formula, symmetry, method, result
La₂Pd₅Pt₅, "Pmmm, No. 47", r2SCAN meta-GGA, density of states at the Fermi level with spin-orbit coupling 0.72 per eV per atom
YRhPdZn, "F-43m, No. 216", r2SCAN meta-GGA, plasma energy 4.41 eV; rms band velocity at the Fermi level 4.59 ×10⁵ m/s; bulk resistivity × electron mean free path 13.7 ×10⁻¹⁶ Ω m²